DFT results

* MnCu2SiS4 (I-4): r2SCAN, with HSE06's ε∞ highest phonon frequency at Γ with the non-analytical term correction 523 cm^-1
* HfSi2O6 (C2/c): DFT-HSE06 κph(300 K) along a from HSE06 Boltzmann transport calculations 10.00 W m-1 K-1, κph,b (300 K, HSE06 BTE) 10.46 W m-1 K-1, lattice thermal cond. κ_latt ∥ c (T = 300 K, HSE06, Boltzmann eq.) 14.26 W m-1 K-1, mean free path above which phonons carry half of the heat at room temperature (Boltzmann transport, HSE06) 52.1 nm, average isotopically pure lattice thermal conductivity at room temperature (BTE, HSE06) 11.36 W m-1 K-1, four-phonon scattering rate normalized to the total rate for heat-carrying phonons at room temperature (BTE at the HSE06 level) 11.3 %